{"formula": "MeNH2 adsorbed on α-quartz SiO2(0001) with 9.7 geminal silanols per nm²", "case": "coverage 0.70 per nm², intact", "xc": "RPBE-D3//r²SCAN+rVV10", "remark": "the same calculation in r2SCAN+rVV10 missed its lab check", "adsorption energy, negative when adsorption is favourable [eV]": -0.64}
{"formula": "acetic acid adsorbed on Si(111), with one H on each top Si atom", "case": "non-dissociative adsorption, θ = 0.87 nm⁻²", "xc": "ωB97M-V//r²SCAN+rVV10", "remark": "not checked against measurements; at best metastable, as a reacted form is lower in r2SCAN+rVV10", "adsorption energy, negative when adsorption is favourable [eV]": -0.25}
{"formula": "NH2 adsorbed on Ru(0001) bearing a monolayer H overlayer in fcc hollows", "case": "non-dissociative adsorption, θ = 0.99 nm⁻²", "xc": "vdW-DF2", "remark": "not checked against measurements; at best metastable, as a reacted form is lower in r2SCAN+rVV10; a bond of the surface opens", "adsorption energy, negative when adsorption is favourable [eV]": -1.70}
{"formula": "clean alpha-phase MoO3(010) substrate after WF6 adsorption", "case": "non-dissociative adsorption, θ = 0.77 nm⁻²", "xc": "rev-vdW-DF2//r²SCAN+rVV10", "remark": "not checked against measurements", "adsorption energy, negative when adsorption is favourable [eV]": -0.22}
{"formula": "Si2H6(ads) on Si-terminated t-MoSi2(112) with preadsorbed Si (16.9 nm⁻²)", "case": "lateral cell area: 1.24 nm²", "xc": "RPBE//rev-vdW-DF2", "remark": "the same calculation in rev-vdW-DF2 missed its lab check on clean surfaces; the surface itself rearranges; the layer rearranges into a lower form than its reference; the layer has a lower arrangement that the search missed", "surface binding energy of the adsorbate, E_b (negative if bound) [eV]": 0.27, "coverage-induced change in adsorption energy from the clean surface (positive if weaker) [eV]": 0.07}
{"formula": "acetylacetone (enol) adsorbed on amorphous HfO2 with 6.7 F per nm²", "case": "non-dissociative adsorption, θ = 0.84 nm⁻²", "xc": "r²SCAN+rVV10", "remark": "not checked against measurements; one small patch, and a learned potential made the glass; the surface is metastable, as it has a lower form", "adsorption energy, negative when adsorption is favourable [eV]": -1.71}
{"formula": "Ti(NMe2)4 adsorbed on bare AlN(10-10)", "case": "non-dissociative adsorption, θ = 0.59 nm⁻²", "xc": "ωB97M-V//r²SCAN+rVV10", "remark": "not checked against measurements; partly dissociated, with a bond stretched by over 18%", "adsorption energy, negative when adsorption is favourable [eV]": -4.99}
{"formula": "acetylacetone (enol) adsorbed on bare anatase TiO2(101)", "case": "coverage 0.86 per nm², intact", "xc": "r²SCAN+rVV10", "adsorption energy, negative when adsorption is favourable [eV]": -1.31}
{"formula": "SiH3(NMe2) adsorbed on bare CoSi2(111), ending in a Si-Co-Si trilayer", "case": "non-dissociative adsorption, θ = 0.91 nm⁻²", "xc": "vdW-DF2", "remark": "not checked against measurements; at best metastable, as a reacted form is lower in r2SCAN+rVV10", "adsorption energy, negative when adsorption is favourable [eV]": -0.54}
{"formula": "Hacac adsorbed on Si-terminated PtSi(011) (axes b < a < c)", "case": "Hacac: acetylacetone (enol)", "xc": "RPBE//rev-vdW-DF2", "remark": "the same calculation in rev-vdW-DF2 missed its lab check", "surface binding energy of the adsorbate, E_b (negative if bound) [eV]": -0.76, "E_form (ref. CH4(g), H2O(g), H2(g)) [eV]": 5.35}
{"formula": "PCl3 adsorbed on the bare (111) facet of Rh", "case": "non-dissociative adsorption, θ = 1.01 nm⁻²", "xc": "vdW-DF2", "remark": "the same calculation in r2SCAN+rVV10 missed its lab check; at best metastable, as a reacted form is lower in r2SCAN+rVV10", "adsorption energy, negative when adsorption is favourable [eV]": -1.29}
{"formula": "Si(OEt)4 adsorbed on amorphous Al2O3 with 7.2 F per nm²", "case": "non-dissociative adsorption, θ = 0.45 nm⁻²", "xc": "RPBE-D3//r²SCAN+rVV10", "remark": "not checked against measurements; one small patch, and a learned potential made the glass; the surface is metastable, as it has a lower form", "adsorption energy, negative when adsorption is favourable [eV]": -1.85}
{"formula": "HfF4 adsorbate on NH2/NH-terminated β-Si3N4(0001) (6.0 NH2 nm⁻², 6.0 NH nm⁻²)", "case": "non-dissociative adsorption, θ = 0.67 nm⁻²", "xc": "ωB97M-V//r²SCAN+rVV10", "remark": "not checked against measurements", "adsorption energy, negative when adsorption is favourable [eV]": -1.61}
{"formula": "WF6 precursor or reactant on a fluorinated hexagonal wurtzite ZnO(10-10) surface with 11.9 fluorine atoms per nm²", "case": "non-dissociative adsorption, θ = 0.75 nm⁻²", "xc": "ωB97M-V//r²SCAN+rVV10", "remark": "not checked against measurements; the surface is metastable, as it has a lower form; at best metastable, as a reacted form is lower in r2SCAN+rVV10; a bond of the surface opens", "adsorption energy, negative when adsorption is favourable [eV]": -0.83}
{"formula": "NH2 adsorbed on the bare (111) facet of Cu", "case": "non-dissociative adsorption, θ = 1.14 nm⁻²", "xc": "rev-vdW-DF2", "remark": "the same calculation in r2SCAN+rVV10 missed its lab check", "adsorption energy, negative when adsorption is favourable [eV]": -2.53}
{"formula": "Al(N(CH3)2)2Br* on Al3Sc(111) with mixed Al/Sc termination", "xc": "optB88-vdW//rev-vdW-DF2", "remark": "the same calculation in rev-vdW-DF2 missed its lab check", "surface binding energy of the adsorbate, E_b (negative if bound) [eV]": -2.25, "formation energy (reference states: Al(s), HBr(g), CH4(g), NH3(g), H2(g)) [eV]": -0.37}